DFT results

When dissociation of adsorbed TaHCl4 into TaCl4* and H* on Al-terminated Al3Ta(110) is calculated with harmonic transition-state theory on RPBE//rev-vdW-DF2 (remark: the program warned about an electronic state), the log₁₀(k_−1/s⁻¹), reverse step, per site with θ = 1 for each reacting adsorbate, T = 300 °C is 8.4.

We ran r²SCAN on a Zn atom (neighbours O at 1.97, 2.01 and 2.01 Å; H at 1.80 Å; nearest metal Ga at 2.78 Å; 1.8 Å from the defect) at an O vacancy holding one H (charge +1; as H on metal; the missing O was bonded to 1 In, 1 Ga and 1 Zn; nearest metals Ga at 1.8 Å, Zn at 1.9 Å, In at 2.2 Å, Zn at 3.2 Å and Ga at 3.2 Å) in a-InGaZnO4 (cooling rate 270 K/ps) (remark: not checked against measurements; a learned potential made the glass; without the cell's charged background, about 0.2 eV higher per unit of positive charge; with the core hole its sign may differ) and found that its initial-state ΔBE(Zn 1s) vs. the Zn mean in the defect-free film is 0.68 eV and its defect-induced initial-state shift in the Zn 1s binding energy of the same atom is 0.92 eV.